{"formula": "gas-phase ion-pair formation e⁻ + NbF5(NHMe2) → NbF4(NHMe2)⁺ + F⁻ + e⁻", "xc": "r2SCAN-D4//ωB97X-D3(BJ)", "remark": "not checked against measurements", "thermodynamic threshold energy at 0 K [eV]": 9.09}
{"formula": "gas-phase ion-pair formation e⁻ + SiH(NMe2)2 → SiH(NMe2)⁻ + NMe2⁺ (rearranged) + e⁻", "xc": "ωB97M-V//ωB97X-D3(BJ)", "remark": "not checked against measurements", "thermodynamic threshold energy at 0 K [eV]": 7.84}
{"formula": "gas-phase ion-pair formation e⁻ + In(iPr)2 → In(iPr)⁺ + iPr⁻ + e⁻", "xc": "CCSD(T)//ωB97X-D3(BJ)", "remark": "not checked against measurements", "thermodynamic threshold energy at 0 K [eV]": 7.71}
{"formula": "gas-phase dissociative electron attachment e⁻ + CoH(iPr-amd) → Co(iPr-amd)⁻ + H", "case": "iPr-amd: N,N'-diisopropylacetamidinato", "xc": "PBE0-D3(BJ)//ωB97X-D3(BJ)", "remark": "not checked against measurements; a ground state's spin is unsure", "thermodynamic threshold energy at 0 K [eV]": 2.57}
{"formula": "gas-phase dissociative electron attachment e⁻ + InCl(NEt2) → In(NEt2) + Cl⁻", "xc": "CCSD(T)//ωB97X-D3(BJ)", "remark": "not checked against measurements", "thermodynamic threshold energy at 0 K [eV]": -1.21}
{"formula": "gas-phase dissociative electron attachment e⁻ + CoCp(CO)(NCMe) → CoCp(CO)⁻ + MeCN", "case": "NCMe: acetonitrile", "xc": "B2GP-PLYP-D3(BJ)//ωB97X-D3(BJ)", "remark": "not checked against measurements; the double hybrid and the other functionals disagree; a ground state's spin is unsure", "thermodynamic threshold energy at 0 K [eV]": 0.91}
{"formula": "gas-phase dissociative electron attachment e⁻ + VEt3(OH) → VEt2(OH)⁻ (rearranged) + C2H5", "xc": "PBE0-D3(BJ)//ωB97X-D3(BJ)", "remark": "not checked against measurements", "thermodynamic threshold energy at 0 K [eV]": 1.12}
{"formula": "the gas-phase dissociative ionization e⁻ + Ti(MeCp)H3 → TiH3⁺ (rearranged) + MeCp + 2 e⁻", "xc": "r2SCAN-D4//ωB97X-D3(BJ)", "remark": "not checked against measurements", "thermodynamic threshold energy at 0 K [eV]": 11.15}